Q: What does r2SCAN on HSE06 geometries give for a Nb substitutional on Ga in monoclinic Ga2O3 (charge +1, spin 1/2, on the Ga site with 6 O at a mean 2.00 Å, about Cs symmetry, nucleus: O with 2 Ga at 1.88 Å and 1 Nb at 1.97 Å, 1.97 Å from the atom with the most spin)?
A: The quadrupole coupling eQVzz/h of ¹⁷O is 4.11 MHz and the net spin on the atom (in its Voronoi cell) is -0.003 electrons.

Q: What does DFT (r2SCAN) give for a Mg substitutional on Si in Ti5Si3 (P63/mcm) (remark: not checked against measurements)?
A: The solution energy (against bulk Mg and bulk Si) is 3.62 eV.

Q: What does HSE06 on r2SCAN geometries give for an In atom (bonded to 6 O; 3.58 Å from the defect) at interstitial H (charge +1; as a hydroxyl; nearest metals Ga at 2.4 Å, In at 2.6 Å, In at 2.7 Å, In at 3.4 Å and In at 3.6 Å) in amorphous oxide of In and Ga in the atomic ratio 3:1 (remark: such values missed their lab check, which had only other elements; a learned potential made the glass)?
A: The quadrupole coupling C_Q of ¹¹⁵In is 329 MHz.

Task: estimate the r2SCAN+rVV10 result for a lone Ti adatom on stepped Os(0001) at the B step (triangular microfacet) (remark: this method missed its lab check on barriers).
Answer: hopping barrier on the upper terrace 0.438 eV, hopping barrier along the step's foot 0.377 eV, barrier for descending the step by a hop, from its upper edge 0.899 eV, Ehrlich-Schwoebel barrier by a hop (descent saddle less terrace saddle) 0.696 eV, barrier for descending the step by exchange, from its upper edge 1.357 eV and Ehrlich-Schwoebel barrier by exchange (descent saddle less terrace saddle) 1.154 eV

Task: estimate the hybrid DFT (HSE06) result for an O vacancy near the interface of Al2O3 on As-terminated GaAs(001) (2.2 Å into the amorphous Al2O3 from interface 1, the upper As-terminated (001) face of GaAs against Al2O3, at a site bonded to 4 Al, Fermi level at the VBM of GaAs, against O2 molecules) (remark: one site in one model; includes a wider rearrangement of the stack; not checked against measurements).
Answer: formation energy (charge +1) 5.77 eV

Q: What does transition-state theory on rev-vdW-DF2//r2SCAN+rVV10 give for the ligand transfer F* + SiFCl3 → Cl* + SiF2Cl2, which hands Cl to a top Zn atom (originally bonded to 4 F and 1 O) on fluorinated (10-10)-oriented wurtzite ZnO, fluorine areal density 11.9×10¹⁴ cm⁻² (1.34 nm^2 surface supercell) (remark: r2SCAN+rVV10 missed its lab check on barriers; the surface is metastable, as it has a lower form)?
A: The log10 of the rate of crossing the barrier in s⁻¹ (from the gas at 1 Torr, per free site, 150 °C) is -1.6, the log10 of the rate of crossing the barrier in s⁻¹ (from the gas at 1 Torr, per free site, 250 °C) is -1.1, the log10 of the rate of crossing the barrier in s⁻¹ (from the gas at 1 Torr, per free site, 350 °C) is -0.8, the log10 of the rate constant of crossing the barrier in s⁻¹ (from the adsorbed state, 150 °C) is 6.0, the log10 of the rate constant of crossing the barrier in s⁻¹ (from the adsorbed state, 250 °C) is 7.2 and the log10 of the rate constant of crossing the barrier in s⁻¹ (from the adsorbed state, 350 °C) is 7.9.

Task: estimate the B2GP-PLYP-D3(BJ)//ωB97X-D3(BJ) result for the gas-phase reaction e + TaCl4(NiPr2) → TaCl4 + NiPr2⁺ + 2e with rearrangement of the cation (remark: not checked against measurements).
Answer: thermochemical threshold energy at 0 K 8.16 eV

Task: estimate the r2SCAN ΔSCF result for a random atom in amorphous In-Ga-Zn oxide (In:Ga:Zn = 3:2:1) (defect-free) (remark: not checked against measurements; a learned potential made the glass).
Answer: core-level O 1s binding-energy shift (relative to its element's mean in the defect-free film, mean over the 4 sites where it's bonded to 2 In, 1 Ga and 1 Zn) 0.22 eV, core-level O 1s binding-energy shift (relative to its element's mean in the defect-free film, mean over the 3 sites where it's bonded to 2 In and 1 Zn) -0.40 eV, core-level O 1s binding-energy shift (relative to its element's mean in the defect-free film, mean over the 7 sites where it's bonded to 3 In and 1 Ga) 0.00 eV, core-level O 1s binding-energy shift (relative to its element's mean in the defect-free film, mean over the 5 sites where it's bonded to 3 In and 1 Zn) -0.12 eV, core-level O 1s binding-energy shift (relative to its element's mean in the defect-free film, mean over the 5 sites where it's bonded to 4 In) -0.27 eV and core-level O 1s binding-energy shift (relative to its element's mean in the defect-free film, mean over the 3 sites where it's bonded to 1 In and 2 Ga) -0.41 eV

Task: estimate the HSE06 ΔSCF on r2SCAN+rVV10 geometries result for an F atom (in F5Mo; bonded to Mo, and to 2 La of the surface; F-Mo 1.93 Å, F-surface La 2.84 to 2.87 Å; one of 2 alike) of reacted MoF6 (split into F5MoO (with O from the slab, on La) and F (on La)) on pristine (0001) facet of hexagonal-phase La2O3 (adsorbed at a surface density of 0.83 × 10¹⁴ per cm²) (remark: not checked against measurements; other products may be lower; a little less sure, as it converged slowly).
Answer: core-level F 1s binding-energy shift (relative to F bonded to Mo in gaseous MoF6) -2.24 eV

Q: What does r2SCAN ΔSCF give for a complex of a Ti substitutional on Si and a F substitutional on C in 4H-SiC (4H polytype, charge -1, on the C site with 4 Si at 1.89 Å and the Si site with 4 C at 1.89 to 1.90 Å, atom: Si with 1 F at 1.60 Å and 3 C at 1.83 to 1.84 Å, 1.6 Å from the defect) (remark: such values missed their lab check; the frozen core may make Si's shifts 10 to 20% too large)?
A: The core-level Si 2p binding-energy shift (relative to the same site in the perfect crystal) is 0.52 eV, the core-level Si 2p binding-energy shift (relative to the mean over Si's sites in the perfect crystal) is 0.50 eV, the initial-state part of the Si 2p shift (relative to the same site in the perfect crystal) is 0.35 eV and the final-state (screening) part of the Si 2p shift (relative to the same site in the perfect crystal) is 0.17 eV.

Task: estimate the DFT (r2SCAN) result for an O vacancy with added F near the interface of amorphous Al2O3 on β-Ga2O3(-201) (3.3 Å into the β-Ga2O3 from interface 1) (remark: one site in one model; not checked against measurements).
Answer: binding energy (positive if bound) relative to a free F atom (charge +1 before and after) 6.53 eV, binding energy (positive if bound) relative to a free F atom (Fermi level at the VBM of β-Ga2O3) 4.25 eV, binding energy (positive if bound) relative to a free F atom (Fermi level at mid-gap of β-Ga2O3) 5.76 eV and binding energy (positive if bound) relative to a free F atom (Fermi level at the CBM of β-Ga2O3) 5.49 eV

Q: What does hybrid DFT (HSE06) give for a complex of an Al vacancy and a Mg substitutional on Al in theta-Al2O3 (charge -1, spin 3/2, on the Al site with 4 O at a mean 1.77 Å and the Al site with 6 O at a mean 1.93 Å, about Cs symmetry, nucleus: O with 3 Al at 1.89 to 1.91 Å and 1 O at 2.17 Å, 5.57 Å from the atom with the most spin) (remark: the ground state is unsure)?
A: The principal ¹⁷O hyperfine value (smallest in size) is 18.8 MHz, the principal ¹⁷O hyperfine value (middle in size) is 19.0 MHz, the principal ¹⁷O hyperfine value (largest in size) is -70.0 MHz and the core-polarization part of the isotropic ¹⁷O hyperfine coupling is 25.1 MHz.

Q: What does ωB97X-D3(BJ) give for the pre-reaction complex of the gas-phase ligand exchange SiHCl(CH3)2 + Al(CH3)3 → SiH(CH3)3 + Al(CH3)2Cl (in the singlet electronic state)?
A: The entropy at 298 K and 1 bar relative to the separated reactants is -160.8 J/(mol K) and the total Hirshfeld charge on the first reactant's atoms is 0.24 e.

Task: estimate the HSE06-D3(BJ)//r2SCAN+rVV10 result for the etch step (*NH)2(*O)Si(OH) + H2O(g) → (*NH)2Si(OH)2 + *OH (H2O breaking the Si-O back bond) on Si2N2O (amorphous, surface groups per nm²: 1.7 NH2, 3.4 OH, 3.4 NH) (cleavage of the 1.66 Å bond of the Si initially coordinated by O at 1.62 and 1.66 Å and N at 1.70 and 1.73 Å, cell area 1.18 nm²) (remark: r2SCAN+rVV10 missed its lab check on barriers; a lower path may exist; its edge-sharing tetrahedra may be unusually reactive; one patch of a glass that a learned potential made; one site of one small amorphous model; the surface is metastable, as it has a lower form).
Answer: activation barrier (from the adsorbed state) 2.32 eV, transition-state energy (relative to the separated reactants) 1.60 eV and reverse barrier 2.02 eV

Task: estimate the PBEsol on HSE06 geometries result for Nb on Hf's site next to interstitial N in monoclinic HfO2 (P21/c) (charge -1, spin 1/2, about C1 symmetry) (remark: this charge is never the stable one).
Answer: net spin on all the Hf atoms 0.07 electrons, net spin on all the N atoms 0.03 electrons, net spin on all the Nb atoms 0.71 electrons and net spin on all the O atoms 0.19 electrons

Q: What does DFT-PBEsol give for a Be substitutional in diamond (C) (defect charge +1, spin magnetic moment 3 μB) (remark: from a small supercell, whose images affect the defect strongly)?
A: The on-site force constant of Be (softest direction) is 18.6 eV/Å², the on-site force constant of Be (intermediate direction) is 19.2 eV/Å² and the on-site force constant of Be (stiffest direction) is 19.2 eV/Å².

Q: What does HISS give for In on Si's site next to interstitial Ni in diamond cubic Si (Fd-3m) (net spin 0 μB at charge +1 and 1 μB at charge 0) (remark: this method missed its lab check)?
A: The transition level above valence band (+1/0) is 0.12 eV and the transition level below conduction band (+1/0) is 1.30 eV.

Task: estimate the hybrid DFT (HSE06) result for O interstitial near the interface of SiO2 on the (0001) and (000-1) faces of 4H-SiC, model 3 (0.3 Å into the 4H-SiC from interface 1, the Si face, (0001), of 4H-SiC against SiO2, bonded to 2 Si at charge 0, bonded to 2 Si at charge -2) (remark: one site in one model; a metastable level; the defect moves or rebonds away from this site; its depth differs with its charge; this method missed its lab check).
Answer: transition level above valence band of 4H-SiC (0/-1) 1.87 eV, transition level below conduction band of 4H-SiC (0/-1) 1.26 eV, transition level above valence band of amorphous SiO2 (0/-1) 4.48 eV and transition level below conduction band of amorphous SiO2 (0/-1) 2.99 eV

Task: estimate the rev-vdW-DF2 result for atomic B on the W(110) surface (1.8 B atoms/nm², most stable site).
Answer: vibrational frequency of B in the fixed host (lowest of three modes) 247 cm⁻¹, vibrational frequency of B in the fixed host (middle of three modes) 563 cm⁻¹ and vibrational frequency of B in the fixed host (highest of three modes) 612 cm⁻¹

Task: estimate the rev-vdW-DF2//r2SCAN+rVV10 result for the reaction N-H* + ZrCl4 → N-ZrCl3* + HCl (first ligand exchange) on AlN(10-10) terminated by Al–NH2 and N–H groups (one per surface Al and N, respectively) (slab area 0.93 nm² per cell) (remark: r2SCAN+rVV10 missed its lab check on barriers; other bonds change too).
Answer: activation barrier (from an intermediate) 0.47 eV, transition-state energy (relative to the separated reactants) -1.33 eV, reverse barrier (from the adsorbed products) 0.64 eV and overall barrier (largest rise from any state to a later one, desorption included) 1.58 eV

Q: What does r2SCAN-D4//ωB97X-D3(BJ) give for the reactant complex of the gas-phase oxidative addition IrCp + H2O → IrHCp(OH) (triplet spin state) (remark: not checked against measurements; strong spin-orbit coupling is left out)?
A: The enthalpy at 298 K relative to the separated reactants is -97.2 kJ/mol.

Q: What does hybrid DFT (HSE06) give for Re on Hf's site in HfZrO4 (Cmmm)?
A: The distance from the Re atom to its nearest neighbour, O (charge -3) is 2.04 Å and the displacement of the Re atom from the lattice site (charge -3) is 0.26 Å.

Task: estimate the DFT (r2SCAN) result for Ge migration by the vacancy mechanism in MoP (P-6m2) (on Mo's site, paired with a vacancy of Mo) (remark: this method missed its lab check; a structure wasn't relaxed in its final electronic state; an upper bound).
Answer: activation energy of diffusion at a fixed vacancy concentration 3.42 eV

Task: estimate the r2SCAN+rVV10 result for oxygen-deficient Al-doped rutile TiO2 (2 Ti-site Al and 1 O vacancy in 8 f.u.) (Cm configuration, lowest in energy of those found, (110) film with in-plane lattice 50% of the way from unstrained to RuO2-matched, axes in the ideal rutile setting, b ≥ a) (remark: not checked against measurements; the film keeps a shear from its dopants' order; undoped rutile TiO2 comes out much too soft; includes local shifts around the defects).
Answer: ionic polarization from formal charges 13.7 μC/cm²

Q: What does r2SCAN-D4/SMD//B3LYP-D4 give for the cluster-model (Si10, H-capped, (100)-like) edge Si(OH)2-Si bond under oxidation by H2O2 with HCl in aqueous solution (+3 explicit H2O, [preassociated etchant] = 1 M, stepwise oxidation) (remark: this method missed its lab check)?
A: The Gibbs energy barrier at 25 °C (largest rise from the reactants or any minimum reached first) is 57.7 kJ/mol and the log10 of the Eyring rate per bond in s⁻¹ (25 °C, 1 mol/L of preassociated etchant) is 2.7.

Q: What does r2SCAN-D4/SMD//B3LYP-D4 with no outer waters and a literature proton hydration energy give for the aqueous half-reaction [Cu(NH3)2(H2O)4]³⁺ + e⁻ ⇌ [Cu(NH3)2(H2O)4]²⁺ (remark: the same calculation in ωB97M-V/SMD missed its lab check; the method's mean absolute error on like measurements is 0.26 V)?
A: The standard reduction potential vs SHE is 2.32 V.

Q: What does rev-vdW-DF2 give for cleavage of the AlH–acac bond of adsorbed AlH(acac) on the Al-terminated (10-11) surface of Ni2Al3 (acac: acetylacetonate) (remark: this method missed its lab check)?
A: The activation barrier from the adsorbed reactant is 1.01 eV.

Task: estimate the HSE06 ΔSCF on r2SCAN+rVV10 geometries result for a Si atom (in SiH3; bonded to 3 H, and to N of the surface) of reacted SiH4 (split into SiH3 (on N) and H (on Ga)) on bare GaN(10-10) (coverage 1.01 per nm²) (remark: its lab check passed, but had no case like this; other products may be lower).
Answer: core-level Si 2p3/2 binding energy (from the vacuum level of the adsorbate-free surface, calibrated to one measured line) 106.20 eV

Q: What does hybrid DFT (HSE06) give for a complex of a Nb substitutional on Zr and a La substitutional on Zr in monoclinic ZrO2 (P21/c) (most favourable atomic arrangement for each defect charge) (remark: the pair may not be bound; the supercell may bias an open shell's anisotropy; not checked against measurements)?
A: The slope of the formation energy with tensile biaxial strain in the (001) plane (charge -2, Fermi level at the valence band top) is -332 meV/% and the slope of the formation energy with tensile strain under uniaxial stress along [100] (charge -2, Fermi level at the valence band top) is -153 meV/%.

Task: estimate the DFT (r2SCAN) result for migration of the Pt interstitial in CuAu-I ordered In0.5Ga0.5As (P-4m2) (an ordered alloy, path: the lowest for long-range travel, charge 0) (remark: a rival form or path lies close; not checked against measurements).
Answer: migration volume (positive if pressure raises the barrier) -0.8 Å³, slope of the migration barrier with tensile biaxial strain in the (001) plane 13 meV/%, slope of the migration barrier with tensile strain under uniaxial stress along [100] of the tetragonal cell (minimum over orientations) -31 meV/% and slope of the migration barrier with tensile strain under uniaxial stress along [100] of the tetragonal cell (maximum over orientations) 43 meV/%

Task: estimate the transition-state theory on HSE06-D3(BJ)//r2SCAN+rVV10 result for the reaction S (adatom) + Ge (top layer) → S (top layer) + Ge (adatom) (an adatom's exchange into the top layer) on clean germanium (001) surface with a 2×1 reconstruction (periodic surface cell, 2.56 nm²) (remark: not checked against measurements).
Answer: log10 of the rate constant of crossing the barrier in s⁻¹ (300 °C) 2.7, log10 of the rate constant of crossing the barrier in s⁻¹ (400 °C) 4.3 and log10 of the rate constant of crossing the barrier in s⁻¹ (500 °C) 5.4

Task: estimate the RPBE//r2SCAN+rVV10 result for the reaction Cd* + 2 F* + 2 CO(g) → Cd vacancy + CdF2(CO)2(g) at a top Cd atom (originally bonded to 7 F) on CdF2 surface with (111) orientation (1.50 nm^2 surface supercell) (remark: not checked against measurements).
Answer: overall reaction energy per atom removed 2.30 eV